Computed values

## LuVO3 in Pnma, (100) surface, 8.3 Å film
r2SCAN meta-GGA results
specific surface energy: 1.59 J m-2

## Zn8CuCo3Mn4 in Fmmm, No. 69
SevenNet-0 (machine-learned potential) results
GH: 35.36 GPa
E_Hill: 93.80 GPa
maximum zone-centre vibrational frequency of the computational cell: 213.2 cm^-1
Poisson's ratio νH in the Hill approximation: 0.326
longitudinal sound speed in the polycrystalline material: 4.151 km s⁻¹
transverse acoustic velocity vT in polycrystalline form: 2.107 km s⁻¹